First-principles data

We ran LAK on r2SCAN geometries on an O atom (bonded to 2 In, 1 Ga and 1 Zn; 3.72 Å from the defect) at interstitial H (charge +1; as a hydroxyl; nearest metals Zn at 2.4 Å, Zn at 2.6 Å, In at 2.7 Å, Ga at 3.0 Å and In at 3.0 Å) in amorphous InGaZnO4 (cooled at 270 K/ps) (remark: such values missed their lab check; a learned potential made the glass; includes a lasting rearrangement of the glass) and found that its quadrupole coupling C_Q of ¹⁷O is 1.79 MHz.